BaNi2F6 (Fm-3m) / PBE / magnetic moment: 0.00 Bohr magnetons per atom
Bi2Ge2Te5 (P3m1) / HSE06 / computed min. direct gap: 0.63 eV
ordered Cs0.5K0.5AuS2 (P4/m) / r2SCAN / magnetic moment: 0.00 Bohr magnetons per atom
BeCo2O4 (Pnma) / r²SCAN+U / computed bandgap energy: 2.34 eV
BIr2O5 (C2/c) / PBEsol / formation energy: -1.21 eV per atom
Rh5V3 (Amm2) / r2SCAN / V/N: 13.5 A^3/atom
baddeleyite-type niobium oxynitride (P2_1/c) / r2SCAN / formation energy: -2.00 eV per atom
barium monoxide (BaO) (P4/nmm) / HSE06 / computed min. direct gap: 4.90 eV; vs measured: BaO (NaCl type, Fm-3m): smallest direct gap = 3.98 eV (single crystal, 2 K, direct gap at X point)
AuNaO (I4/mmm) / r2SCAN / magnetic moment: 0.00 Bohr magnetons per atom
CaMn6P4 (P-6m2) / PBE / formation energy: -0.61 eV per atom
rubidium hexafluorotitanate (Rb2TiF6) (P-3m1) / r2SCAN / calculated density: 3.84 g/cm³ / cohesive energy E_c: 4.81 eV per atom; vs measured: density = 3.6 g/cm³
BrCs3O (P6_3/mmc) / r²SCAN+rVV10 / calculated density: 4.57 g/cm³ / formation energy ΔE_cp relative to the most competing phases: -33 meV per atom / cohesive energy E_c: 2.91 eV per atom
AsCaRb (P4/nmm) / an optimally tuned hybrid with spin-orbit coupling / computed bandgap energy: 2.66 eV
potassium iodate (KIO3) (R3) / r2SCAN / magnetic moment: 0.00 Bohr magnetons per atom
magnesium bromide chloride (MgBrCl) (P2_1/c) / HSE06+D3 / V/N: 23.6 A^3/atom
Ca2Rh3Si5 (Ibam) / r2SCAN / V/N: 16.4 A^3/atom